DFT results

Compound & Theory & Remark & Activation energy from the adsorbed reactant [eV] \\
\hline
RuH(PF$_{3}$)* dissociation into RuH* and PF$_{3}$* on Ru(0001) & rev-vdW-DF2 & this method missed its lab check; a bond is so stretched that an adsorbate may be little more than its pieces; a ligand is bound by another atom than usual; the barrier may be far too high, as the path may not begin at the reactant's lowest pose; the path may not begin at the reactant's pose; the saddle is mainly another motion than the bond's breaking & 0.50 \\
the reaction CH3CH2C(O)CHCHCCHCH* → CH3CH2C(O)CCHCCHCH* + H* on Mo(110) & rev-vdW-DF2 & this method missed its lab check & 0.34 \\